{"formula": "BaRhAuP", "sg": "P4/nmm", "xc": "r2SCAN", "electrons per atom (filled shells, P 3p)": 3.9, "band centre from the Fermi level (filled shells, P 3p) [eV]": -4.40}
{"formula": "Y3ZnIn2", "sg": "P-3m1", "xc": "r2SCAN", "electrons per atom (filled shells, Y 4d)": 2.2, "band centre from the Fermi level (filled shells, Y 4d) [eV]": -1.86, "electrons per atom (filled shells, Zn 3d)": 10, "band centre from the Fermi level (filled shells, Zn 3d) [eV]": -7.23, "electrons per atom (filled shells, In 5s)": 1.2, "band centre from the Fermi level (filled shells, In 5s) [eV]": -5.90}
{"formula": "La2Ni2Sb", "sg": "P4/mbm", "xc": "r2SCAN", "electrons per atom (filled shells, Sb 5s)": 1.5, "band centre from the Fermi level (filled shells, Sb 5s) [eV]": -9.50, "electrons per atom (filled shells, Sb 5p)": 3.6, "band centre from the Fermi level (filled shells, Sb 5p) [eV]": -2.91}
{"formula": "B2 ScMg", "xc": "r2SCAN", "electrons per atom (filled shells, Sc 3d)": 2.1, "band centre from the Fermi level (filled shells, Sc 3d) [eV]": -0.89}
{"formula": "La2Ag7Al3", "sg": "P2/m", "xc": "r2SCAN", "electrons per atom (filled shells, Al 3p)": 2.6, "band centre from the Fermi level (filled shells, Al 3p) [eV]": -2.84}
{"formula": "SrY5Bi6", "sg": "C2/m", "xc": "r2SCAN+rVV10", "electrons per atom (filled shells, Y 4d)": 1.9, "electrons per atom (filled shells, Bi 6s)": 1.6, "band centre from the Fermi level (filled shells, Bi 6s) [eV]": -10.20, "electrons per atom (filled shells, Bi 6p)": 4.0, "band centre from the Fermi level (filled shells, Bi 6p) [eV]": -1.63}
{"formula": "Ni9Sn2S2", "sg": "I-4m2", "xc": "r2SCAN", "electrons per atom (filled shells, S 3p)": 4.6, "band centre from the Fermi level (filled shells, S 3p) [eV]": -6.01}
{"formula": "C10H6N2O4", "sg": "C2/c", "xc": "r2SCAN+rVV10", "electrons per atom (filled shells, N 2p)": 2.6, "band centre from the valence band top (filled shells, N 2p) [eV]": -6.28}
{"formula": "Ca2B2O5", "sg": "P21/c", "xc": "r2SCAN", "electrons per atom (filled shells, B 2p)": 1.1, "band centre from the valence band top (filled shells, B 2p) [eV]": -4.27, "electrons per atom (filled shells, O 2p)": 5.1, "band centre from the valence band top (filled shells, O 2p) [eV]": -2.47}
{"formula": "Sr2Ag4InAl3", "sg": "P-4m2", "xc": "r2SCAN", "electrons per atom (filled shells, Al 3p)": 2.6, "band centre from the Fermi level (filled shells, Al 3p) [eV]": -2.27}
{"formula": "C15H17NO4", "sg": "P-1", "xc": "r2SCAN+rVV10", "electrons per atom (filled shells, N 2p)": 3.9, "band centre from the valence band top (filled shells, N 2p) [eV]": -8.01}
{"formula": "C9H17NO3", "sg": "P2_1", "xc": "r2SCAN+rVV10", "electrons per atom (filled shells, N 2p)": 3.8, "band centre from the valence band top (filled shells, N 2p) [eV]": -4.58}
{"formula": "Cs3RbBr4", "sg": "Cmmm", "xc": "r2SCAN+rVV10", "electrons per atom (filled shells, Cs 5p)": 6.0, "band centre from the valence band top (filled shells, Cs 5p) [eV]": -6.24, "electrons per atom (filled shells, Rb 4p)": 6.0, "band centre from the valence band top (filled shells, Rb 4p) [eV]": -8.83, "electrons per atom (filled shells, Br 4p)": 5.8, "band centre from the valence band top (filled shells, Br 4p) [eV]": -0.31}
{"formula": "YPd6Sn4", "sg": "P-6m2", "xc": "r2SCAN", "electrons per atom (filled shells, Sn 5p)": 2.7, "band centre from the Fermi level (filled shells, Sn 5p) [eV]": -3.63}
{"formula": "Na2VOF5", "sg": "P1", "xc": "r2SCAN", "electrons per atom (filled shells, V 3d)": 2.7, "band centre from the valence band top (filled shells, V 3d) [eV]": -3.16, "electrons per atom (filled shells, O 2p)": 4.6, "band centre from the valence band top (filled shells, O 2p) [eV]": -1.23, "electrons per atom (filled shells, F 2p)": 5.6, "band centre from the valence band top (filled shells, F 2p) [eV]": -1.82}
{"formula": "Ti6IrSb", "sg": "Pm-3", "xc": "r2SCAN", "electrons per atom (filled shells, Sb 5p)": 3.8, "band centre from the Fermi level (filled shells, Sb 5p) [eV]": -4.13}
{"formula": "NbVO5", "sg": "P2_1/c", "xc": "r2SCAN", "electrons per atom (filled shells, Nb 4d)": 2.4, "band centre from the valence band top (filled shells, Nb 4d) [eV]": -3.65, "electrons per atom (filled shells, V 3d)": 2.9, "band centre from the valence band top (filled shells, V 3d) [eV]": -3.20, "electrons per atom (filled shells, O 2p)": 4.8, "band centre from the valence band top (filled shells, O 2p) [eV]": -2.21}
{"formula": "Ag3Au5", "sg": "Cmmm", "xc": "r2SCAN", "electrons per atom (filled shells, Ag 4d)": 9.9, "band centre from the Fermi level (filled shells, Ag 4d) [eV]": -4.60, "electrons per atom (filled shells, Au 5d)": 9.8, "band centre from the Fermi level (filled shells, Au 5d) [eV]": -4.31}
{"formula": "Ag3ReBr6Cl2", "sg": "C2/m", "xc": "r2SCAN+rVV10", "electrons per atom (filled shells, Cl 3p)": 5.5, "band centre from the Fermi level (filled shells, Cl 3p) [eV]": -3.16}
{"formula": "LiTi2N3", "sg": "Immm", "xc": "r2SCAN", "electrons per atom (filled shells, Ti 3d)": 2.2, "band centre from the valence band top (filled shells, Ti 3d) [eV]": -3.65, "electrons per atom (filled shells, N 2p)": 4.2, "band centre from the valence band top (filled shells, N 2p) [eV]": -3.24}
{"formula": "Chevrel-phase CuMo3S4", "sg": "P-1", "xc": "r2SCAN", "electrons per atom (filled shells, Cu 3d)": 9.7, "band centre from the Fermi level (filled shells, Cu 3d) [eV]": -2.43, "electrons per atom (filled shells, Mo 4d)": 5.2, "band centre from the Fermi level (filled shells, Mo 4d) [eV]": -2.74, "electrons per atom (filled shells, S 3p)": 4.5, "band centre from the Fermi level (filled shells, S 3p) [eV]": -4.21}
{"formula": "CsCdPbAs2", "sg": "C2/m", "xc": "r2SCAN+rVV10", "electrons per atom (filled shells, Cs 5p)": 5.9, "band centre from the valence band top (filled shells, Cs 5p) [eV]": -9.60, "electrons per atom (filled shells, Cd 4d)": 10, "band centre from the valence band top (filled shells, Cd 4d) [eV]": -8.76, "electrons per atom (filled shells, Pb 6s)": 1.8, "band centre from the valence band top (filled shells, Pb 6s) [eV]": -8.26}
{"formula": "La4CoPt", "sg": "C2/c", "xc": "r2SCAN", "electrons per atom (filled shells, Pt 5d)": 8.8, "band centre from the Fermi level (filled shells, Pt 5d) [eV]": -3.73}
{"formula": "In5Ga2Bi2", "sg": "Cmce", "xc": "r2SCAN+rVV10", "electrons per atom (filled shells, In 5s)": 1.3, "band centre from the Fermi level (filled shells, In 5s) [eV]": -4.54, "electrons per atom (filled shells, In 5p)": 1.6, "electrons per atom (filled shells, Ga 4s)": 1.2, "band centre from the Fermi level (filled shells, Ga 4s) [eV]": -5.87, "electrons per atom (filled shells, Ga 4p)": 2.1}